CH<sub>3</sub>-functionalized a-SiO<sub>2</sub> with 4.1 Si-CH<sub>3</sub> sites per nm², C atom (in C11H20O2; bonded to 4 C; one of 2 alike) of reacted 2,2,6,6-tetramethyl-3,5-heptanedione (enol) (turned into C12H23O2 (with CH3 from the slab, on Si)), at a coverage of 0.34/nm² by PBEsol ΔSCF on r2SCAN+rVV10 geometries (remark: not checked against measurements; one small patch, and a learned potential made the glass; other products may be lower) → core-level C 1s binding-energy shift (relative to C bonded to 4 C in gaseous Hthd, 1.51, 1.53, 1.54 and 1.54 Å from its heavy neighbours) -1.27 eV
amorphous Al2O3 with 7.2 F per nm², C atom (bonded to H, 2 C and Co; one of 5 alike) of intact adsorbed CoCp(CO)2, coverage 0.90 per nm² by r2SCAN ΔSCF on r2SCAN+rVV10 geometries (remark: not checked against measurements; one small patch, and a learned potential made the glass; the surface is metastable, as it has a lower form; a bond of the surface opens) → core-level C 1s binding-energy shift (relative to C bonded to H, 2 C and Co in gaseous CoCp(CO)2) 0.10 eV, initial-state part of the C 1s shift (relative to C bonded to H, 2 C and Co in gaseous CoCp(CO)2) 0.82 eV, final-state (screening) part of the C 1s shift (relative to C bonded to H, 2 C and Co in gaseous CoCp(CO)2) -0.72 eV